Calculated properties

formula & space group & system & functional & remark & result \\
\hline
wolfram (W) & Im-3m, no. 229 & S interstitial defect (S_{i}), most favorable position, S 6-fold coordinated by W, with respect to S in gaseous S2 & r2SCAN+rVV10 on rescaled r2SCAN geometries & not checked against measurements & E_sol (no ZPE) 5.40 eV; dissolution energy with r2SCAN zero-point correction 5.46 eV \\
SiO2/Si(001) system with nitrogen incorporation & - & O atom (bonded to 2 Si at 1.64 Å with an angle of 133°; 2.9 Å from the defect's centre; 0.2 Å into the amorphous SiO2 from the interface) at a regular Si-Si bond with added F (charge +1; 1.2 Å into the Si from the interface) in a stack & r2SCAN ΔSCF on HSE06 geometries & atoms' shifts narrowly missed their lab check; one small model of the interface & change in the same atom's O 1s binding energy on introducing the defect 0.80 eV \\
gas-phase reaction NbH3Cp2 → NbH2(cyclo[CCHCHCHCH])Cp + H2 & - & - & CCSD(T)//PBE0-D3(BJ) & not checked against measurements & molar reaction enthalpy at 298 K 246.7 kJ/mol \\
the gas-phase reaction ZnMe(NHiPr) → ZnMe(NH2) + propene & - & - & r2SCAN-D4//PBE0-D3(BJ) & not checked against measurements & enthalpy change of the reaction at 298 K 66.0 kJ/mol \\
M-phase (P21/c) ZrO2 (010) film with 6 layers of metal ions and vacuum on both sides & - & 27 Å² surface cell, 1 HF added to each of the top and bottom faces & PBEsol on r2SCAN+rVV10 geometries & not checked against measurements & specific surface energy (mean of both faces, relative to the crystal and free HF at 0 K) 0.28 J/m2; E − E_ref (ref.: bulk monoclinic P21/c with isolated HF at 0 K) 79.6 meV per cation; reaction energy per HF taken up by the bare film (negative if exothermic) -1.749 eV \\
Pd interstitial inside the layer of free-standing monolayer 2H-MoS2 & - & - & dielectric-dependent range-separated hybrid r2SCAN & a further charge may be stable & ground-state charge for electron chemical potential at midgap 0.00 e; highest thermodynamically stable charge state 2 e; minimum stable defect charge q_min -1 e \\
interstitial H in amorphous In-Ga-Zn-O with an In:Ga:Zn atomic ratio of 1:3:6 & - & 154-atom supercell, sample 1 & HISS + transition-state theory with r2SCAN prefactors & a learned potential made the glass; the activation energy is too high, to judge by measurements & log10 D (cm²/s) at 100 °C, q = +1 -18.0; log10 D (cm²/s) at 200 °C, q = +1 -14.5; log10 D (cm²/s) at 300 °C, q = +1 -12.3; log10 D (cm²/s) at 400 °C, q = +1 -10.7 \\
clean distorted cubic TaN(100) surface with an adsorbed Cu_6 cluster & - & lowest-energy structure found, unreacted with the surface & RPBE & the same calculation in r2SCAN+rVV10 missed its lab check; a soft, vacancy-free slab, unlike the real crystal & island binding energy per atom with respect to well-separated adatoms (> 0 if bound) 0.58 eV; binding energy of one atom to the rest of the adsorbed cluster, relative to an isolated adatom (positive if bound) 0.81 eV; energy per atom above the bulk-metal reference 0.74 eV; Eb = (E_slab + n E_atom − E_cluster/slab)/n 2.30 eV; splitting energy into 4-atom + 2-atom adsorbed clusters 0.98 eV; splitting energy into 3-atom + 3-atom adsorbed clusters 1.22 eV \\
reaction Rh(Me-amd)(CO)2* → Rh(CO)2* + Me-amd* on Si-terminated MnP-type RhSi(011) (axes b < a < c) & - & Me-amd: N,N'-dimethylacetamidinate & rev-vdW-DF2 & this method missed its lab check; no saddle, as the path falls straight to the products; the top lies below the separated reactants or products & ΔE_max of the proposed path vs. adsorbed reactant -0.02 eV; top of the proposed energy profile, with the gas-phase reactant as the zero of energy -3.64 eV \\
the aqueous cleavage of the Si-O bond of Si(OSiH3)(OH)2-OSiH3 (a cluster model of SiO2) by H2F3⁻ & - & 3 further explicit waters, etchant at 1 mol/L, associative path & ωB97M-V/SMD//B3LYP-D4 & this method missed its lab check & electronic energy ΔE of the prereaction complex referenced to the free reactants -60.9 kJ/mol; electronic energy of the first transition state (Si-F bond formation) relative to the separated reactants -33.0 kJ/mol; electronic energy of the adduct intermediate relative to the separated reactants -47.5 kJ/mol; relative electronic energy of TS2 (Si–O scission with 2 H transfers, separated reactants = 0) -38.4 kJ/mol; product complex (PC) electronic energy relative to infinitely separated reactants -64.9 kJ/mol \\
isolated neutral P–As atom pair & - & unrestricted formalism, lowest electronic state obtained & scalar-relativistic r2SCAN & - & net number of unpaired electrons at 0.2 Å 2; net number of unpaired electrons at 0.25 Å 4; net number of unpaired electrons at 0.3 Å 2; net number of unpaired electrons at 0.35 Å 2; net number of unpaired electrons at 0.4 Å 2; net number of unpaired electrons at 0.45 Å 2 \\
F atom transfer from adsorbed Al(CH3)ClF to the Al-terminated RuAl(100) surface, leaving Al(CH3)Cl* & - & - & rev-vdW-DF2 & - & length of the breaking Al-F bond in the transition state 3.29 angstrom; magnitude of the imaginary vibrational wavenumber at the saddle point, slab kept rigid 104 1/cm; Q_ads^TS (Bader, net) -0.60 e; E_ZPE(TS) − E_ZPE(IS) -0.03 eV \\
aqueous oxidation of the Si-Si bond of SiH(GeH3)(SiH3)-SiH3 (a cluster model of SiGe) by peracetic acid & - & extra explicit H2O: 3, etchant: 1 mol/L, mechanism: one-step oxidation & r2SCAN-D4/SMD//B3LYP-D4 & this method missed its lab check; the change with temperature is unreliable & log10 of the Eyring rate constant per bond (s⁻¹) at 80 °C and 1 M etchant 0.4 \\
amorphous Ga2O3 & - & Ga atom (with a share of the trapped electrons; neighbours O at 1.99, 2.02, 2.13 and 2.26 Å; nearest metal Ga at 2.45 Å; 1.45 Å from the defect) at an O vacancy (charge 0; the missing O was bonded to 3 Ga; nearest metals Ga at 1.4 Å, Ga at 1.5 Å, Ga at 2.3 Å, Ga at 3.2 Å and Ga at 3.6 Å) & r2SCAN ΔSCF & not checked against measurements; a learned potential made the glass & Ga 2p XPS binding energy shift vs. the mean over Ga atoms in the defect-free film -0.59 eV \\
cubic diamond (carbon) & - & Al interstitial defect (Al_{i}), charge state +2, 1 unpaired electron & GGA-PBEsol & from a small supercell, whose images affect the defect strongly & interatomic distance r(Al–C) to the 5th closest C atom 1.79 angstrom; Al–C stretching force constant for the 5th nearest C atom 20.9 eV/Å²; distance from Al to each of its 6th through 7th closest C neighbors 1.91 angstrom; Al–C stretching force constant for the 6th to 7th nearest C atoms 13.5 eV/Å²; distance from Al to each of its 8th through 9th closest C neighbors 1.93 angstrom; Al–C stretching force constant for the 8th to 9th nearest C atoms 12.4 eV/Å² \\
gaseous MoO2(NEt2)⁻ & - & singlet, anion of: (diethylamido)dioxomolybdenum & PBE0-D3(BJ)//ωB97X-D3(BJ) & - & Eel(S = 1) − Eel(S = 0) 0.20 eV \\